Computed values

1. zirconium nitride Zr$_{2}$N in P4$_{2}$/mnm, no. 136, neutral N vacancy, simulation box of 24 atoms: PBEsol mean outward relaxation of the nearest neighbours around the defect 0.049 Å, max. displacement of host atoms 0.087 Å
2. YAlN2 in R3m, (11-20) surface, 6.8 Å film: LDA VBM depth below vacuum 3.8 eV
3. Al$_{6}$As$_{4}$PSb in C222, no. 21: PBEsol formation energy per atom -0.4 eV/atom
4. CdI2-type iron(II) bromide in P-3m1, no. 164, freestanding sheet, 4-layer stack: rev-vdW-DF2 electron work function 5.4 eV
5. (001) intermetallic Fe$_{2}$Ni$_{3}$ surface in Immm, no. 71, 19.0 Å thick film: PBE average nearest-neighbour interatomic distance 2.473 Å, z$_{max}$ − z$_{min}$ of the slab's atomic positions 17.53 Å, closest atom–atom distance 2.443 Å
6. intermetallic MoRu$_{3}$ in P6$_{3}$/mmc, no. 194: LDA mean atomic volume 14 Å3/atom
7. (110) intermetallic LuReNiAl surface in F-43m, no. 216, 8.9 Å thick film: PBE density of states N(E) averaged over approximately E$_{F}$ ± 0.2 eV 1.031 states/eV per atom
8. intermetallic AuInSn in C2/m, no. 12: PBE a 13.81 Å, b lattice parameter 3.713 Å, c-axis lattice parameter 6.493 Å, ρ 9.599 g/cc, average nearest-neighbour interatomic distance 2.887 Å, conventional-cell β 116.6 degrees